Calculated properties

beryllium cobalt silicide (BeCo2Si) in Fm-3m, #225, (110) slab, 5.6 Å film by GGA-PBEsol -> average nearest-neighbour interatomic distance 2.271 Å, film thickness t from the outermost nuclear positions 3.890 Å, shortest interatomic distance 2.245 Å
zirconium molybdenum sulfide (ZrMoS4) in Cm, #8, free-standing 2D crystal, 1 layer by GGA-PBE -> theoretical bandgap energy 0.00 eV